Crystal	Space group	System	Functional	Remark	Result
AuF<sub>4</sub>K<sub>2</sub>	C2/m	started as C2/m	GGA-PBE	doubtful	cell length c 6.661 Å; closest interatomic contact involving gold 2.050 Å
GdPtHgCd	F-43m	+2.4% uniaxial strain along [111]	LDA+U	-	N(E) within ~0.2 eV of E<sub>F</sub> 0.570 states/eV per atom; ⟨v<sub>F</sub>⟩ 6.898 10⁵ m/s; spin polarisation of the electronic states near the Fermi level 3.95 %; maximum atom-resolved spin moment 6.940 μB
AlIn<sub>2</sub>Sb<sub>3</sub>	P3m1	-	DFT-LDA	-	V/N 31 A^3/atom
GeMgO<sub>3</sub>Zn	P3m1	-	MACE-MPA-0 (machine-learned potential)	-	stiffness matrix element C11 84.01 GPa; stiffness matrix element C12 124.3 GPa; stiffness matrix element C13 38.14 GPa; stiffness matrix element C33 137.2 GPa; stiffness matrix element C44 -60.18 GPa